{"compound": "m-phase HfO₂ (P21/c) with a zirconium content of 50% of all cations", "system": "zero stress, one Hf₁₆Zr₁₆O₆₄ special quasirandom structure (SQS)", "method": "DFT (r2SCAN)", "smallest pseudocubic lattice constant [Å]": 5.133, "intermediate axis length of the pseudocubic unit cell [Å]": 5.203, "longest edge of the pseudocubic cell [Å]": 5.312}